Simulation summary

formula  symmetry  system  functional  remark  result
bare Si(001)-2×1 surface  -  reaction SbH3(g) → SbH2* + H* (dissociative adsorption) at the two atoms of one dimer (bare Si and bare Si), 2.36 nm² supercell  RPBE//r2SCAN+rVV10  r2SCAN+rVV10 missed its lab check on barriers; a lower path may exist  activation barrier (from the adsorbed state) 0.46 eV; transition-state energy (relative to the separated reactants) 0.10 eV; reverse barrier 2.07 eV
gaseous Ta(CH2Ph)Cl4  -  name: (benzyl)tetrachlorotantalum  binary-encounter-Bethe (BEB) theory on Hartree-Fock orbitals with an ωB97M-V threshold  not checked against measurements; Hartree-Fock's electronic state may differ from DFT's  total electron-impact ionization cross section at 70 eV 30.0 Å²; total electron-impact ionization cross section at 100 eV 29.1 Å²; total electron-impact ionization cross section at 200 eV 23.0 Å²; total electron-impact ionization cross section at 500 eV 13.4 Å²; total electron-impact ionization cross section at 1000 eV 8.11 Å²
a-InGaZnO (In:Ga:Zn = 5:1:3)  -  In atom (bonded to 6 O; 3.51 Å from the defect) at interstitial H (charge +1; as a hydroxyl; nearest metals In at 2.5 Å, In at 2.7 Å, Zn at 2.8 Å, In at 2.9 Å and In at 3.0 Å)  HSE06 on r2SCAN geometries  such values missed their lab check, which had only other elements; a learned potential made the glass  quadrupole coupling C_Q of ¹¹⁵In -186 MHz
hydrogenated amorphous silicon carbonitride (a-SiCN:H, 39 at.% H, Si$_{36}$N$_{22}$C$_{28}$H$_{54}$ cell)  -  one triplet O2 molecule, single-cell bottleneck, center-to-nearest-atom distance 2.04 Å in the pristine glass, closest approach 2.20 Å between O and H  r2SCAN+rVV10  not checked against measurements; the glass is a bond-switching model; the search can miss sites where the gas takes an electron or reacts  barrier to permeation (highest point of the easiest path through the glass, relative to the free gas) 0.20 eV; barrier to diffusion (highest point of the easiest path through the glass, relative to the lowest site) 0.43 eV; zero-point correction to the barrier to permeation 0.03 eV
periclase (MgO)  -  Pb-on-Mg substitution (PbMg), most favourable atomic arrangement for each defect charge  HSE06 hybrid DFT  the supercell may bias an open shell's anisotropy; not checked against measurements  transition level above the valence band top at a hydrostatic volume change of -1.5% (+1/0) 3.174 eV; transition level above the valence band top at a hydrostatic volume change of +1.5% (+1/0) 3.026 eV; transition level above the valence band top at -2% biaxial strain in the (001) plane (+1/0) 3.195 eV; transition level above the valence band top at +2% biaxial strain in the (001) plane (+1/0) 2.950 eV; transition level above the valence band top at -1% strain under uniaxial stress along [110] (+1/0) 3.099 eV; transition level above the valence band top at +1% strain under uniaxial stress along [110] (+1/0) 3.022 eV
initially bare β-Si$_{3}$N$_{4}$(10-10) after 1.5 substitutions per nm², each of 3 O for 2 N  -  1.32 nm² supercell  r2SCAN+rVV10  a rebuilt layer, which a real surface needn't reach  highest occupied level of the slab's upper half (relative to vacuum) -6.17 eV; lowest unoccupied level of the slab's upper half (relative to vacuum) -3.20 eV
non-crystalline InGaZnO$_{4}$  -  O atom (bonded to 2 In, 1 Ga and 1 Zn; 3.26 Å from the defect) at interstitial H (charge -1; as a hydroxyl; nearest metals Zn at 2.2 Å, Ga at 2.2 Å, Ga at 2.6 Å, Zn at 2.8 Å and In at 3.1 Å)  LAK on r2SCAN geometries  such values missed their lab check; a learned potential made the glass; metals trap two of the electrons, and in HSE06 such forms are almost never as stable as charge +1; includes a lasting rearrangement of the glass  quadrupole coupling C_Q of ¹⁷O -3.08 MHz
thermal ALD of Ru on Ru(10-15) from Ru(CH2CHCHCH2)(PhEt), then N2H4  -  doses: 10 Pa for 2 s then 100 Pa for 10 s, with 5 s purges, PhEt: ethylbenzene  a mean-field microkinetic model on RPBE//rev-vdW-DF2 (worse than guessing on published processes)  this model missed its lab check; every site acts as a step edge in the model; the precursor already loosens a ligand as it lands; the model has no sink for the precursor's carbon, so any that stays limits growth; self-limited growth  net Ru growth per cycle (300 °C) 0.53 atoms/nm²
GaN(10-10) with one OH on each surface Ga atom and one H on each surface N atom  -  -  r2SCAN on r2SCAN+rVV10 geometries  -  electronic dielectric constant (in the middle of a thin slab, along its normal) 5.3
first transition state in the aqueous cleavage of the Si-Si bond of Si(SiH3)2(OH)-SiH3 (a cluster model of silicon) by HF2⁻ with NH4⁺  -  3 further explicit waters, etchant at 1 mol/L, its parts already together, associative path; at this point: Si-F forms  ωB97M-V/SMD//B3LYP-D4  -  Si-Si Wiberg bond order (bond to the leaving group) 0.89; intrinsic atomic orbital charge on the central Si 0.62 e; intrinsic atomic orbital charge on the leaving Si 0.26 e; Si-F Wiberg bond order (forming bond) 0.18
HI adsorbed on Si-terminated NbSi2(10-12)  -  -  detailed balance with unit sticking on rev-vdW-DF2  this method missed its lab check on binding energies  log10 of the desorption rate constant in s⁻¹ (200 °C) 11.3; log10 of the desorption rate constant in s⁻¹ (300 °C) 11.9; log10 of the desorption rate constant in s⁻¹ (400 °C) 12.2
the reaction Ti(N(CH3)2)3(Cp)* → Ti(N(CH3)2)3* + (Cp)* on Si-terminated C54-TiSi2(111)  -  -  r2SCAN+rVV10//rev-vdW-DF2  this method puts whole depositions too far uphill; the surface itself rearranges  reaction energy (each species adsorbed separately) -0.19 eV
wurtzite ZnO  P6$_{3}$mc, No. 186  Sn-on-Zn substitution (SnZn), charge +1, spin 1/2, about C3v symmetry, nucleus: Zn with 4 O at 1.95 to 2.04 Å, 3.31 Å from the atom with the most spin, mean of 3 alike  DD-PBE0 on HSE06 geometries  probably depends on the cell's size; the isotropic part lacks core polarization  isotropic ⁶⁷Zn hyperfine coupling a 16.7 MHz; axial ⁶⁷Zn hyperfine coupling b (A∥ = a + 2b) 0.27 MHz
C  Fd-3m  In migration by the vacancy mechanism, path: the lowest for long-range travel, on C's site, paired with a vacancy of C, charge +1  r2SCAN meta-GGA  -  migration barrier 11.01 eV
wurtzite AlN with Zr on 12.5% of the cation sites and compensating vacancies on 4.17% of the cation sites  -  stress-free, one quasi-random Al40Zr6N48 cell, single domain  r2SCAN+rVV10  -  clamped-ion piezoelectric constant e33 -0.42 C/m²; internal-strain part of the piezoelectric constant e33 2.74 C/m²; clamped-ion elastic constant C33 423 GPa
pristine (010) facet of Pnma NiSi (smallest lattice constant b)  -  Sn atom (bonded to 4 Cl, and to Si of the surface) of intact adsorbed SnCl4, surface concentration Γ = 0.89 nm⁻²  PBEsol ΔSCF on r2SCAN+rVV10 geometries  not checked against measurements; the thin slab distorts; the surface is metastable, as it has a lower form; partly dissociated, with a bond stretched by over 18%; at best metastable, as a reacted form is lower  core-level Sn 3d5/2 binding-energy shift (relative to Sn bonded to 4 Cl in gaseous SnCl4, after adding the adsorbate-free surface's work function) -3.71 eV
first transition state in the aqueous cleavage of the Ge-O bond of Ge(OH)3-OSiH3 (a cluster model of SiGe's oxide) by F⁻  -  3 further explicit waters, etchant at 1 mol/L, associative path; at this point: Ge-F forms  B3LYP-D4/C-PCM  -  Ge-O distance (bond to the leaving group) 1.796 Å; magnitude of the imaginary frequency 107 cm-1; Ge-F distance (forming bond) 2.457 Å; angle between the forming bond and the bond to the leaving group 173 degrees
B19 MoPt  -  r2SCAN-optimized geometry with lattice parameters b < a < c  r2SCAN with spin–orbit coupling + Boltzmann transport with a constant mean free path  the same calculation in r2SCAN missed its lab check; so anisotropic that a polycrystal's value can lie far from the mean  apparent carrier density from the size of the mean Hall coefficient at 295 K 4.24 ×10²² cm⁻³; Hall mobility at 295 K per nm of mean free path 1.44 cm²/(V s)
rutile GeO$_{2}$  -  Y-on-Ge substitution (YGe), charge -1, atom: O with 2 Ge at 1.82 Å and 1 Y at 2.13 Å, 2.1 Å from the defect  PBEsol ΔSCF on r2SCAN geometries  such values missed their lab check  core-level O 1s binding-energy shift (relative to the perfect crystal) -1.06 eV
BaMg4Si3  P4/mmm  r2SCAN structure  r2SCAN with spin–orbit coupling  -  ballistic conductance per area (across the (001) plane) 0.0481 ×10¹⁵ S/m²; ballistic conductance per area (across the (100) plane) 0.0669 ×10¹⁵ S/m²; ballistic conductance per area (across the (110) plane) 0.0707 ×10¹⁵ S/m²; ballistic conductance per area (across the (101) plane) 0.0671 ×10¹⁵ S/m²; ballistic conductance per area (across the (111) plane) 0.0691 ×10¹⁵ S/m²
a 4-atom Ti cluster on bare TiC(100)  -  unreacted with the surface  DFT (PBEsol)  the same calculation in r2SCAN+rVV10 missed its lab check; rests on an intact structure that is metastable against reacting with the surface  energy of the heaped or upright form less the flat-lying form 1.54 eV
amorphous ternary oxide containing indium and zinc in a mole ratio of 1 to 1  -  In atom (bonded to 5 O; 2.75 Å from the defect) at an O vacancy holding two H (charge +2; as one H on metal and a hydroxyl; the missing O was bonded to 3 In and 1 Zn; nearest metals Zn at 1.9 Å, In at 2.2 Å, In at 2.2 Å, In at 2.7 Å and Zn at 3.3 Å)  HSE06 on r2SCAN geometries  such values missed their lab check, which had only other elements; a learned potential made the glass; the structure isn't a minimum in HSE06  quadrupole coupling C_Q of ¹¹⁵In 308 MHz
amorphous In-Ga-Zn oxide (In:Ga:Zn = 2:1:1)  -  In atom (with a share of the trapped electrons; neighbours O at 2.14, 2.19, 2.22, 2.29 and 2.53 Å; nearest metal Zn at 2.85 Å; 1.84 Å from the defect) at an O vacancy (charge 0; the missing O was bonded to 3 In and 1 Zn; nearest metals In at 1.8 Å, In at 2.0 Å, Zn at 2.1 Å, In at 2.6 Å and Ga at 3.3 Å)  HSE06 on r2SCAN geometries  such values missed their lab check, which had only other elements; a learned potential made the glass  quadrupole coupling C_Q of ¹¹⁵In -168 MHz; field-gradient asymmetry η 0.46
α-cristobalite SiO2(101) with 4.9 single silanols per nm²  -  etch step (*O)3Si(NH2) + H2O(g) → (*O)3Si(OH) + NH3(g) (H2O replacing NH2), 1.63 nm² cell  r2SCAN+rVV10  -  change in the cell's outward dipole (after the step, with any gaseous product gone, from the surface before the step) -0.05 e Å